{"formula": "ruthenium at the Σ3 (112)[1-10] symmetric tilt grain boundary in fcc iridium", "case": "one impurity atom per 0.72 nm²", "xc": "DFT-r2SCAN", "remark": "not checked against measurements", "energy change on moving the solute from a substitutional site in bulk Ir to its most stable site on either fracture surface [eV]": -0.05}
{"formula": "α-cristobalite SiO2(101) with 4.9 Q3 silanols (single Si-OH) per nm²", "case": "reaction O-Co(iPr-amd)* + NH3 → O-Co(NH2)* + HiPr-amd (co-reactant's ligand exchange; following O-H* + Co(iPr-amd)2 → O-Co(iPr-amd)* + HiPr-amd; the grafted Co is bonded to one O and one OH of the surface; iPr-amd = N,N'-diisopropylacetamidinato), A = 1.63 nm² per surface cell", "xc": "rev-vdW-DF2//r2SCAN+rVV10", "remark": "r2SCAN+rVV10 missed its lab check on barriers; a barrierless path may exist; the reference surface isn't in its lowest form; the reference surface relaxed to a lower form", "activation barrier from the adsorbed state [eV]": 0.71, "ETS − E(separated reactants) [eV]": -0.27, "reverse barrier from the adsorbed products [eV]": 0.29, "overall activation energy, largest rise from any state to a later one, with desorption included [eV]": 1.88}
{"formula": "monoclinic ZrO2", "case": "substitutional Y on the Zr site (YZr), μ_tot(q = 0) = 1 μB, μ_tot(q = -1) = 0 μB", "xc": "DD-r2SCAN", "remark": "the same atoms are lower as another defect; such values missed their lab check", "effective mode energy in charge state 0, one-dimensional 0/-1 configuration coordinate [meV]": 33, "lattice relaxation energy in charge state -1, starting from the relaxed structure of charge state 0 [eV]": 1.36, "SHR in charge state -1, from the geometry of charge state 0": 33, "effective mode energy in charge state -1, one-dimensional 0/-1 configuration coordinate [meV]": 36, "PL FWHM (0 K, electron capture, initial charge 0) [eV]": 0.58}
{"formula": "wurtzite AlN", "sg": "No. 186", "case": "substitutional S on the N site adjacent to substitutional Ge on the Al site (SN–GeAl), charge -1, spin 1/2, about Cs symmetry, nucleus: N with 4 Al at 1.81 to 2.03 Å, 2.57 Å from the atom with the most spin", "xc": "DFT-HSE06", "a_iso(¹⁴N) [MHz]": 6.22, "dipolar hyperfine coupling T of ¹⁴N (A∥ = A_iso + 2T) [MHz]": 1.52, "¹⁴N nuclear quadrupole coupling constant [MHz]": -1.03, "EFG asymmetry (Vxx − Vyy)/Vzz": 0.19, "net spin within the atom's Voronoi cell [electrons]": 0.027, "s-orbital spin population in the atom's PAW sphere [electrons]": 0.002}
{"formula": "4H-SiC", "sg": "No. 186", "case": "interstitial C adjacent to substitutional vanadium on the Si site, 4H polytype, charge +1, spin 1, on the quasi-cubic site of Si, about C3v symmetry, nucleus: C with 1 C at 1.32 Å and 3 Si at 1.92 Å, 3.07 Å from the atom with the most spin", "xc": "DFT-HSE06", "remark": "the ground state is unsure", "¹³C isotropic hyperfine parameter a_iso [MHz]": -4.09, "¹³C anisotropic hyperfine parameter b (A∥ = a + 2b) [MHz]": -1.95, "net spin within the atom's Voronoi cell [electrons]": 0.093, "spin-up minus spin-down p occupation in the atom's PAW sphere [electrons]": 0.043}
{"formula": "diamond cubic Si", "sg": "No. 227", "case": "substitutional C dopant adjacent to a substitutional Au dopant (CSi–AuSi), most stable configuration of each charge state", "xc": "DFT-HSE06", "remark": "the spin is unsure", "lowest principal value of the defect elastic dipole, q = -1, Fermi energy at the valence-band maximum (expansion positive) [eV]": -17.2, "middle eigenvalue of the elastic dipole tensor, charge state -1, EF at the valence band maximum (positive for lattice expansion) [eV]": -17.2, "largest principal value of the elastic dipole tensor in charge state -1 with the Fermi level at the VBM (positive for lattice expansion) [eV]": -5.5}
{"formula": "amorphous InGaZnO4 slab bearing 6.9 OH per square nanometer of surface", "case": "band of the O-H stretch of hydrogen-bonded OH bonded to Al and In (one mode per cell) at the reacting site before the step O-AlCl2* + H2O → O-AlCl(OH)* + HCl (earlier: AlCl3 monomer binds at O-H and loses Cl as HCl), in-plane cell area of 1.2 nm²", "xc": "DFT-PBEsol", "remark": "such values missed their lab check in r2SCAN+rVV10; one small patch, and a learned potential made the glass", "ν̃_harm [1/cm]": 2655}
{"formula": "O-substituted ZrN(100) (1.2 N per nm² replaced, starting from the bare surface)", "case": "removal of one surface atom as NO(g), surface area of 0.84 nm² per cell", "xc": "RPBE//r2SCAN+rVV10", "remark": "not checked against measurements; an upper bound", "removal energy at the easiest site found, with any ligands taken from the surface [eV]": 8.76}
{"formula": "Si4O5N2 on (001) silicon", "case": "O atom (bonded to 2 Si at 1.61 to 1.64 Å with an angle of 147°; 2.4 Å from the defect's centre; 0.6 Å into the amorphous Si4O5N2 from the interface) at a regular Si-Si bond with added F (charge 0; spin moment 1 μB; 0.9 Å into the Si from the interface) in a stack", "xc": "PBEsol ΔSCF on HSE06 geometries", "remark": "atoms' shifts narrowly missed their lab check; one small model of the interface; a bond of the stack has broken", "O 1s initial-state shift referenced to the same atom without the defect [eV]": -0.16, "final-state component of the O 1s CLS vs. the same atom in the defect-free cell [eV]": 0.13}
{"formula": "reaction CHCCHCHCC* + O* → CCCHCHCC* + OH* on the Rh(100) surface", "xc": "harmonic transition-state theory on RPBE//rev-vdW-DF2", "log10(kf/s⁻¹) at 200 °C, per site at unit coverages": 0.0, "log10(kf/s⁻¹) at 300 °C, per site at unit coverages": 2.3, "log10(kf/s⁻¹) at 400 °C, per site at unit coverages": 3.8, "log₁₀(k_−1/s⁻¹), reverse step, per site with θ = 1 for each reacting adsorbate, T = 300 °C": 2.3}
{"formula": "BN", "sg": "F-43m", "case": "vacancy of N next to interstitial H, charge +1, nearly C3v symmetry", "xc": "HSE06 at r2SCAN's lattice", "d(H–B) at the defect [Å]": 1.222}
{"formula": "α-In2Se3-type monolayer of In2SSe2 (Se-In-S-In-Se from the bottom)", "case": "in a form with sixfold metals and the middle anion off-centre, on the polar form's lattice", "xc": "DFT (LDA)", "remark": "not checked against measurements", "energy measured from that of the polar configuration [meV per 5-atom cell]": 36.87}